sodalite-type Li4Al3Si3O12Cl was studied in r2SCAN+rVV10, where its density equals 2.36 g/cm³, its decomposition energy (negative if stable) equals 12 meV per atom and its cohesive energy (E_coh) equals 5.92 eV atom⁻¹.